compound	symmetry	case	theory	remark	result
Al3Se2	R-3m	-	DFT (PBEsol)	-	C33 134.0 GPa; C44 35.36 GPa; Voigt-Reuss-Hill Poisson ratio ν_VRH 0.299; polycrystalline longitudinal elastic wave velocity vl 4.993 km s⁻¹; isotropic aggregate VS 2.671 km s⁻¹; Debye temperature (elastic) 330.3 K
tetragonal Au2 Ni1 Sn1	P4/nmm, #129	-	DFT (PBEsol)	-	C33 155.1 GPa; C44 5.65 GPa; Voigt-Reuss-Hill Poisson ratio ν_VRH 0.455; polycrystalline longitudinal elastic wave velocity vl 3.353 km s⁻¹; isotropic aggregate VS 0.961 km s⁻¹; Debye temperature (elastic) 128.5 K
hexagonal Ag3 Nb4	P6/mmm, #191	lattice fixed to that of Nb4Cu3	DFT (PBEsol)	-	C33 521.7 GPa; C44 75.50 GPa; Voigt-Reuss-Hill Poisson ratio ν_VRH 0.363; polycrystalline longitudinal elastic wave velocity vl 6.436 km s⁻¹; isotropic aggregate VS 2.982 km s⁻¹; Debye temperature (elastic) 406.6 K
Zr3TaIn2C2	P3m1	-	r2SCAN meta-GGA	-	C33 240.1 GPa; C44 93.35 GPa; Voigt-Reuss-Hill Poisson ratio ν_VRH 0.231; polycrystalline longitudinal elastic wave velocity vl 5.525 km s⁻¹; isotropic aggregate VS 3.267 km s⁻¹; Debye temperature (elastic) 414.3 K
tetragonal Ir6 Ni1 Ru1	P4/mmm, #123	-	r2SCAN meta-GGA	-	C33 570.5 GPa; C44 239.4 GPa; Voigt-Reuss-Hill Poisson ratio ν_VRH 0.249; polycrystalline longitudinal elastic wave velocity vl 5.650 km s⁻¹; isotropic aggregate VS 3.268 km s⁻¹; Debye temperature (elastic) 451.0 K
CuAlSiTe4	I-4	-	HSE06 hybrid DFT	-	C33 49.89 GPa; C44 30.58 GPa; Voigt-Reuss-Hill Poisson ratio ν_VRH 0.246; polycrystalline longitudinal elastic wave velocity vl 3.462 km s⁻¹; isotropic aggregate VS 2.010 km s⁻¹; Debye temperature (elastic) 214.2 K
trigonal Cl6 Hg1 K1 Tl1	P312, #149	-	r2SCAN meta-GGA	-	C33 15.07 GPa; C44 6.73 GPa; Voigt-Reuss-Hill Poisson ratio ν_VRH 0.372; polycrystalline longitudinal elastic wave velocity vl 2.432 km s⁻¹; isotropic aggregate VS 1.097 km s⁻¹; Debye temperature (elastic) 117.7 K
tetragonal Fe1 Nb8	I4/mmm, #139	-	DFT (PBEsol)	-	C33 295.6 GPa; C44 35.60 GPa; Voigt-Reuss-Hill Poisson ratio ν_VRH 0.379; polycrystalline longitudinal elastic wave velocity vl 5.421 km s⁻¹; isotropic aggregate VS 2.391 km s⁻¹; Debye temperature (elastic) 314.9 K
tetragonal Ga1 P1 Pd5	P4/mmm, #123	-	HSE06 hybrid DFT	-	C33 278.9 GPa; C44 63.91 GPa; Voigt-Reuss-Hill Poisson ratio ν_VRH 0.327; polycrystalline longitudinal elastic wave velocity vl 5.160 km s⁻¹; isotropic aggregate VS 2.615 km s⁻¹; Debye temperature (elastic) 356.3 K
trigonal Au1 In1 Ni2 Sb1	P3m1, #156	-	r2SCAN meta-GGA	-	C33 191.1 GPa; C44 43.87 GPa; Voigt-Reuss-Hill Poisson ratio ν_VRH 0.344; polycrystalline longitudinal elastic wave velocity vl 4.120 km s⁻¹; isotropic aggregate VS 2.007 km s⁻¹; Debye temperature (elastic) 261.2 K
hexagonal Ge1 Li1 Zn1	P6_3/mmc, #194	-	DFT (PBEsol)	-	C33 85.09 GPa; C44 12.39 GPa; Voigt-Reuss-Hill Poisson ratio ν_VRH 0.282; polycrystalline longitudinal elastic wave velocity vl 4.379 km s⁻¹; isotropic aggregate VS 2.413 km s⁻¹; Debye temperature (elastic) 319.6 K
tetragonal ZrGeO4 (zirconium germanate)	I4_1/amd, #141	-	r2SCAN meta-GGA	-	C33 440.9 GPa; C44 91.64 GPa; Voigt-Reuss-Hill Poisson ratio ν_VRH 0.314; polycrystalline longitudinal elastic wave velocity vl 7.895 km s⁻¹; isotropic aggregate VS 4.115 km s⁻¹; Debye temperature (elastic) 602.0 K
CaCu	P63/mmc	on the lattice of SrCu	DFT (PBEsol)	-	C33 10.49 GPa; C44 3.90 GPa; Voigt-Reuss-Hill Poisson ratio ν_VRH 0.207; polycrystalline longitudinal elastic wave velocity vl 2.817 km s⁻¹; isotropic aggregate VS 1.712 km s⁻¹; Debye temperature (elastic) 181.7 K
trigonal S7 Te1 Ti1 W3	P3m1, #156	-	rVV10	-	C33 57.06 GPa; C44 10.56 GPa; Voigt-Reuss-Hill Poisson ratio ν_VRH 0.260
tetragonal Co1 Fe2 Ge1	P4/mmm, #123	-	DFT (PBEsol)	-	C33 313.3 GPa; C44 79.79 GPa; largest local magnetic moment (spin contribution) 2.213 μB; E_MAE (easy axis > 0) 0.039 meV per atom; magnetocrystalline anisotropy energy density (positive for an easy axis) 0.559 MJ/m³; atomic orbital magnetic moment (most magnetic element) 0.052 μB
Sn2PtSe6	P-3m1	on the lattice of Sn2PtS6	BEEF-vdW	-	C33 31.02 GPa; C44 6.59 GPa; Voigt-Reuss-Hill Poisson ratio ν_VRH 0.302
tetragonal Li3VO4 (lithium orthovanadate)	I-42m, #121	-	DFT (PBEsol)	-	C33 95.65 GPa; C44 48.34 GPa; Voigt-Reuss-Hill Poisson ratio ν_VRH 0.278; polycrystalline longitudinal elastic wave velocity vl 6.592 km s⁻¹; isotropic aggregate VS 3.656 km s⁻¹; Debye temperature (elastic) 553.4 K
tetragonal Ca4 Cl1 S2 Sb1	I4/mmm, #139	-	HSE06 hybrid DFT	-	C33 86.88 GPa; C44 24.94 GPa; Voigt-Reuss-Hill Poisson ratio ν_VRH 0.225; polycrystalline longitudinal elastic wave velocity vl 5.334 km s⁻¹; isotropic aggregate VS 3.177 km s⁻¹; Debye temperature (elastic) 352.4 K
hexagonal Ge6 Nb1 Ni6	P6/mmm, #191	-	r2SCAN meta-GGA	-	C33 395.8 GPa; C44 78.81 GPa; Voigt-Reuss-Hill Poisson ratio ν_VRH 0.296; polycrystalline longitudinal elastic wave velocity vl 5.750 km s⁻¹; isotropic aggregate VS 3.094 km s⁻¹; Debye temperature (elastic) 437.8 K
hexagonal B2 Os3 Y1	P6/mmm, #191	-	DFT (PBEsol)	-	C33 458.1 GPa; C44 159.4 GPa; Voigt-Reuss-Hill Poisson ratio ν_VRH 0.291; polycrystalline longitudinal elastic wave velocity vl 5.630 km s⁻¹; isotropic aggregate VS 3.058 km s⁻¹; Debye temperature (elastic) 430.5 K
MgTaAu6	P4/mmm	-	HSE06 hybrid DFT	-	C33 164.8 GPa; C44 49.39 GPa; Voigt-Reuss-Hill Poisson ratio ν_VRH 0.399
rhombohedral Cu3 Se2	R32, #155	lattice fixed to that of Pd3Se2	DFT (PBEsol)	-	C33 35.34 GPa; C44 8.17 GPa; Voigt-Reuss-Hill Poisson ratio ν_VRH 0.407; polycrystalline longitudinal elastic wave velocity vl 2.704 km s⁻¹; isotropic aggregate VS 1.069 km s⁻¹; Debye temperature (elastic) 136.7 K
rhombohedral Hf1 O6 Si1 Zn2	R3, #146	-	HSE06 hybrid DFT	doubtful: two programs disagree under PBEsol	C33 296.8 GPa; Voigt-Reuss-Hill Poisson ratio ν_VRH 0.287; polycrystalline longitudinal elastic wave velocity vl 7.241 km s⁻¹
TlAgPtF6	P312	-	DFT (PBEsol)	-	C33 20.14 GPa; C44 10.59 GPa; Voigt-Reuss-Hill Poisson ratio ν_VRH 0.384; polycrystalline longitudinal elastic wave velocity vl 2.335 km s⁻¹; isotropic aggregate VS 1.013 km s⁻¹; Debye temperature (elastic) 129.2 K